cubic AlSb, Cd(Al) | HSE06 | Cd–Sb nearest-neighbour bond length for charge 0 2.73 Å | off-center distance of the Cd dopant, charge state 0 0.09 Å | Cd–Sb nearest-neighbour bond length for charge -1 2.75 Å | off-center distance of the Cd dopant, charge state -1 0.02 Å